When CrCS in Pmn21 is calculated with SevenNet-l3i5 (machine-learned potential) (remark: doubtful: it relaxed to a cell whose proportions differ from the given one's by over 8%), the modulus of rigidity (Hill average) is 45.14 GPa, the modulus of elasticity (Hill average) is 122.7 GPa, the isotropic Poisson ratio (VRH) is 0.359, the longitudinal sound velocity v_l (polycrystalline) is 6.587 km s⁻¹, the transverse sound velocity v_t of the polycrystalline aggregate is 3.089 km s⁻¹ and the elastic-constant Debye temperature T_D is 462.2 K.
When AuCuSb in Pmm2 is calculated with PET-OMat-S (machine-learned potential), the modulus of rigidity (Hill average) is 15.10 GPa and the modulus of elasticity (Hill average) is 42.94 GPa.
When TaVN2 in Imm2 is calculated with SevenNet-l3i5 (machine-learned potential), the modulus of rigidity (Hill average) is 114.7 GPa, the modulus of elasticity (Hill average) is 300.8 GPa, the isotropic Poisson ratio (VRH) is 0.311, the longitudinal sound velocity v_l (polycrystalline) is 6.209 km s⁻¹, the transverse sound velocity v_t of the polycrystalline aggregate is 3.250 km s⁻¹ and the elastic-constant Debye temperature T_D is 503.4 K.
When Pt2Ni2GeSi in P3m1 is calculated with SevenNet-l3i5 (machine-learned potential), the modulus of rigidity (Hill average) is 34.83 GPa, the modulus of elasticity (Hill average) is 97.36 GPa, the stiffness matrix element C11 is 254.5 GPa, the stiffness matrix element C12 is 177.4 GPa, the stiffness matrix element C13 is 132.1 GPa and the stiffness matrix element C33 is 148.9 GPa.
We ran PET-MAD-S 1.6+D3(BJ) (machine-learned potential) on InAl4GaAs6 in P3m1 and found that its modulus of rigidity (Hill average) is 36.86 GPa, its modulus of elasticity (Hill average) is 93.67 GPa, its stiffness matrix element C11 is 121.8 GPa, its stiffness matrix element C12 is 47.51 GPa, its stiffness matrix element C13 is 32.12 GPa and its stiffness matrix element C33 is 145.8 GPa.
We ran PET-MAD-S 1.6 (machine-learned potential) on HfZr2Ti2N5 in R-3m and found that its modulus of rigidity (Hill average) is 139.3 GPa, its modulus of elasticity (Hill average) is 347.6 GPa, its stiffness matrix element C11 is 396.9 GPa, its stiffness matrix element C12 is 122.8 GPa, its stiffness matrix element C13 is 163.6 GPa and its stiffness matrix element C33 is 376.4 GPa.
When InGa5N6 in Cm is calculated with PET-MAD-S 1.6 (machine-learned potential), the modulus of rigidity (Hill average) is 96.88 GPa and the modulus of elasticity (Hill average) is 246.4 GPa.
When ZnCdSn2O6 in R3 is calculated with SevenNet-0 (machine-learned potential), the modulus of rigidity (Hill average) is 34.06 GPa, the modulus of elasticity (Hill average) is 94.09 GPa, the maximum zone-centre phonon frequency ω_max of the modelled cell is 571.9 1/cm, the excess enthalpy over a mechanical mixture of R-3 CdSnO3 and R-3 ZnSnO3 is 9.263 meV/atom, the isotropic Poisson ratio (VRH) is 0.381 and the longitudinal sound velocity v_l (polycrystalline) is 5.161 km s⁻¹.
When InGaNAs in R3m is calculated with PET-MAD-S 1.6 (machine-learned potential), the modulus of rigidity (Hill average) is 20.97 GPa, the modulus of elasticity (Hill average) is 57.65 GPa, the stiffness matrix element C11 is 84.42 GPa, the stiffness matrix element C12 is 57.08 GPa, the stiffness matrix element C13 is 69.45 GPa and the stiffness matrix element C33 is 178.9 GPa.
We ran PET-OMat-S (machine-learned potential) on Cd2Al3CrS8 in R-3m and found that its modulus of rigidity (Hill average) is 30.41 GPa, its modulus of elasticity (Hill average) is 81.10 GPa, its maximum zone-centre phonon frequency ω_max of the modelled cell is 409.0 1/cm, its excess enthalpy over a mechanical mixture of Fd-3m CdCr2S4 and Fd-3m CdAl2S4 is -2.776 meV/atom, its isotropic Poisson ratio (VRH) is 0.333 and its longitudinal sound velocity v_l (polycrystalline) is 5.750 km s⁻¹.
When Mg3ZnO4 in Pm-3m is calculated with PET-OMat-S (machine-learned potential), the modulus of rigidity (Hill average) is 102.5 GPa, the modulus of elasticity (Hill average) is 250.7 GPa, the excess enthalpy over a mechanical mixture of Fm-3m MgO and Fm-3m ZnO is -5.332 meV/atom, the isotropic Poisson ratio (VRH) is 0.223, the longitudinal sound velocity v_l (polycrystalline) is 8.187 km s⁻¹ and the transverse sound velocity v_t of the polycrystalline aggregate is 4.888 km s⁻¹.
We ran PET-MAD-S 1.6 (machine-learned potential) on Li2GeSe3 in Cc and found that its modulus of rigidity (Hill average) is 13.38 GPa, its modulus of elasticity (Hill average) is 34.89 GPa and its maximum zone-centre phonon frequency ω_max of the modelled cell is 388.3 1/cm.
When Ti2ZrNbO8 in C222 is calculated with SevenNet-l3i5 (machine-learned potential), the modulus of rigidity (Hill average) is 31.33 GPa, the modulus of elasticity (Hill average) is 88.31 GPa, the maximum zone-centre phonon frequency ω_max of the modelled cell is 740.5 1/cm, the isotropic Poisson ratio (VRH) is 0.409, the longitudinal sound velocity v_l (polycrystalline) is 6.875 km s⁻¹ and the transverse sound velocity v_t of the polycrystalline aggregate is 2.693 km s⁻¹.
We ran GGA-PBE on Sc2TaNbO8 in P2 and found that its modulus of rigidity (Hill average) is 67.84 GPa, its modulus of elasticity (Hill average) is 179.8 GPa, its isotropic Poisson ratio (VRH) is 0.325, its longitudinal sound velocity v_l (polycrystalline) is 6.771 km s⁻¹, its transverse sound velocity v_t of the polycrystalline aggregate is 3.445 km s⁻¹ and its elastic-constant Debye temperature T_D is 503.4 K.
When In2Ga2SSe3 in P3m1 is calculated with PET-OMat-S+D3(BJ) (machine-learned potential), the modulus of rigidity (Hill average) is 16.82 GPa, the modulus of elasticity (Hill average) is 42.51 GPa, the stiffness matrix element C11 is 77.30 GPa, the stiffness matrix element C12 is 26.50 GPa, the stiffness matrix element C13 is 11.43 GPa and the stiffness matrix element C33 is 38.10 GPa.
When cubic inverse perovskite Ca3GeO is calculated with GGA-PBEsol (remark: doubtful), the modulus of rigidity (Hill average) is 51.79 GPa, the modulus of elasticity (Hill average) is 122.1 GPa, the stiffness matrix element C11 is 131.3 GPa, the stiffness matrix element C12 is 29.29 GPa, the stiffness matrix element C44 is 52.31 GPa and the isotropic Poisson ratio (VRH) is 0.179.
We ran MACE-MPA-0+D3(BJ) (machine-learned potential) on Sn2SiGeO8 in Imm2 and found that its modulus of rigidity (Hill average) is 91.50 GPa, its modulus of elasticity (Hill average) is 238.9 GPa, its maximum zone-centre phonon frequency ω_max of the modelled cell is 825.5 1/cm, its isotropic Poisson ratio (VRH) is 0.306, its longitudinal sound velocity v_l (polycrystalline) is 7.309 km s⁻¹ and its transverse sound velocity v_t of the polycrystalline aggregate is 3.867 km s⁻¹.
When Bi4Sb3As in R3m is calculated with PET-OMAD-S (machine-learned potential), the modulus of rigidity (Hill average) is 21.26 GPa, the modulus of elasticity (Hill average) is 54.18 GPa, the stiffness matrix element C11 is 78.06 GPa, the stiffness matrix element C12 is 27.32 GPa, the stiffness matrix element C13 is 27.46 GPa and the stiffness matrix element C33 is 48.52 GPa.
When Y2AlGaO6 in R-3 is calculated with GGA-PBE (remark: doubtful: the cell is unstable against strain in DFT), the modulus of rigidity (Hill average) is 69.41 GPa, the modulus of elasticity (Hill average) is 183.6 GPa, the isotropic Poisson ratio (VRH) is 0.323, the longitudinal sound velocity v_l (polycrystalline) is 6.870 km s⁻¹, the transverse sound velocity v_t of the polycrystalline aggregate is 3.516 km s⁻¹ and the elastic-constant Debye temperature T_D is 527.9 K.
We ran EAM (force field) on CoPt2Ni in Pmmm and found that its modulus of rigidity (Hill average) is 60.90 GPa, its modulus of elasticity (Hill average) is 167.5 GPa, its isotropic Poisson ratio (VRH) is 0.375, its longitudinal sound velocity v_l (polycrystalline) is 4.294 km s⁻¹, its transverse sound velocity v_t of the polycrystalline aggregate is 1.919 km s⁻¹ and its elastic-constant Debye temperature T_D is 275.9 K.
When luzonite-type InGa3P4 is calculated with PBEsol+D3, the modulus of rigidity (Hill average) is 44.02 GPa, the modulus of elasticity (Hill average) is 112.5 GPa, the excess enthalpy over a mechanical mixture of F-43m InP and F-43m GaP is 14.88 meV/atom, the isotropic Poisson ratio (VRH) is 0.278, the Vickers hardness (empirical model) is 6.647 GPa and the longitudinal sound velocity v_l (polycrystalline) is 5.737 km s⁻¹.
When YAl3F12 in Im-3m is calculated with SevenNet-l3i5 (machine-learned potential), the modulus of rigidity (Hill average) is 46.52 GPa, the modulus of elasticity (Hill average) is 121.4 GPa, the maximum zone-centre phonon frequency ω_max of the modelled cell is 774.2 1/cm, the excess enthalpy over a mechanical mixture of Pm-3m YF3 and Pm-3m AlF3 is 61.36 meV/atom, the isotropic Poisson ratio (VRH) is 0.305 and the longitudinal sound velocity v_l (polycrystalline) is 7.572 km s⁻¹.
We ran SevenNet-0 (machine-learned potential) on RuCoNiCu in I-4m2 and found that its modulus of rigidity (Hill average) is 40.59 GPa, its modulus of elasticity (Hill average) is 114.1 GPa, its stiffness matrix element C11 is 234.4 GPa, its stiffness matrix element C12 is 191.0 GPa, its stiffness matrix element C13 is 186.8 GPa and its stiffness matrix element C33 is 222.1 GPa.
We ran PET-MAD-S 1.6 (machine-learned potential) on TaSiC2 in P3m1 and found that its modulus of rigidity (Hill average) is 103.4 GPa, its modulus of elasticity (Hill average) is 265.9 GPa, its stiffness matrix element C11 is 361.5 GPa, its stiffness matrix element C12 is 92.29 GPa, its stiffness matrix element C13 is 143.4 GPa and its stiffness matrix element C33 is 388.1 GPa.